Calculations on a monoclinic Hf2N2IBr(001) slab (space group P21/m, No. 11) with DFT (r2SCAN) yield an ionisation energy of 6.30 eV.